Computed values

## H4GeNBr3 [R3], on the lattice of H4GeNCl3
OFR2 results
median energy of the optical transitions: 5.460 eV

## monoclinic Cd2MgCl6 [C2/m, no. 12], lattice parameters set to MgZn2Cl6 values
r2SCAN meta-GGA results
calculated smallest direct gap: 4.772 eV

## hexagonal AgLiC2 [P-6m2, no. 187]
PBEsol+D3(BJ) results
elastic constant C33: 487.8 GPa
elastic constant C44: 1.96 GPa
Poisson's ratio (Hill average): 0.322

## tetragonal MnLaNP [P4/nmm, no. 129], (001) plane strained biaxially by -1.5%
DFT (PBEsol) results
energy relative to the unstrained cell: 6.383 meV/atom
mean in-plane stress, positive in tension: -5.125 GPa

## Ba2Pb4TiO8 [I4/mmm]
LDA+U results
calculated band gap: 0.48 eV

## AlSe2 [P1]
DD-r²SCANH results
calculated smallest direct gap: 2.372 eV

## monoclinic ordered ZrSe1.5Te0.5 [C2/m, no. 12], uniaxial strain ε = +1% along [010]
HSE06+D3 results
longest distance from Te to its first shell of neighbours: 2.908 Å
mean transverse strain: -0.207 %

## orthorhombic HfSrBaS4 [Cmmm, no. 65], ε_biax = +1% in the (001) plane, all other strains zero
HSE06 hybrid DFT results
calculated smallest direct gap: 1.576 eV
energy relative to the unstrained cell: 2.334 meV/atom
mean in-plane stress, positive in tension: 1.367 GPa

## tetragonal V6Ta [I4/mmm, no. 139], lattice parameters set to TaNb6 values
DFT (PBEsol) results
elastic constant C33: 100.1 GPa
elastic constant C44: 9.34 GPa
Poisson's ratio (Hill average): 0.379
longitudinal speed of sound in a polycrystal: 3.515 km/s
transverse speed of sound in a polycrystal: 1.554 km/s
elastic Debye temperature: 201.0 K

## S [Pnnm], +1.6% biaxial strain in the (010) plane
HSE12 results
calculated band gap: 3.57 eV
lab value: unstrained S (Fddd): band gap = 2.65 eV (direct)

## tetragonal VCaNO2 [I4/mcm, no. 140], lattice parameters set to CaTaNO2 values
DFT (PBEsol) results
density of states within about 0.2 eV of the Fermi level: 0.262 states/eV per atom

## tetragonal ZnPtHfMg [P42/mmc, no. 131], (001) plane strained biaxially by +3.6%
PET-OMAD-S (machine-learned potential) results
energy relative to the unstrained cell: 15.10 meV/atom
mean in-plane stress, positive in tension: 3.986 GPa

## trigonal Mg2NbZr3C2 [P3m1, no. 156], P3m1 configuration, 17% heteroatomic pairs
r²SCAN+SOC results
volume: 18.3 Å³/atom

## monoclinic SnLi2GeS4 [Cm, no. 8], (100) plane strained biaxially by -1.5%
HSE06 hybrid DFT results
volume: 21.2 Å³/atom

## LiNi2As2 [I4/mmm]
PET-OMat-S (machine-learned potential) results
shear modulus (Hill average): 18.15 GPa
Young's modulus (Hill average): 50.58 GPa
elastic constant C11: 125.7 GPa
elastic constant C12: 38.22 GPa
elastic constant C13: 65.45 GPa
elastic constant C33: 130.1 GPa

## triclinic C8H6N2O2S4 [P-1, no. 2], at a pressure of 1.5 GPa
HSE06+D3(BJ) results
calculated band gap: 1.69 eV

## trigonal Zr3HfS6Se2 [P3m1, no. 156]
r2SCAN meta-GGA results
calculated band gap: 0.47 eV

## orthorhombic CrTiHf2N4 [Pmm2, no. 25], (100) plane strained biaxially by +0.8%
DFT (PBEsol) results
calculated band gap: 0.00 eV

## tetragonal VLaNO [P4/mmm, no. 123]
PBEsol+DMFT results
largest lasting moment of a d shell in the paramagnet: 2.885 μB
largest instantaneous moment of a d shell: 2.970 μB

## rhombohedral InCdSbTe [R3m, no. 160]
SG4 results
volume: 34.4 Å³/atom

## tetragonal Sn2AuNi9 [P4/mmm, no. 123]
MVS results
net moment: 0.21 μB/atom

## tetragonal beryllia (BeO) [P42/mnm, no. 136], -3% axial strain along [100] at fixed cross-section
Tersoff (force field) results
energy relative to the unstrained cell: 10.27 meV/atom
uniaxial stress, positive in tension: -13.97 GPa

## monoclinic C7H7NO2Se4 [P21/c, no. 14]
rMS-RPBEl results
remark: doubtful
mean electron mass: 3.51 m_e

## Pb2HfTiO6 [I4/mmm]
HSE06 hybrid DFT results
volume: 13.0 Å³/atom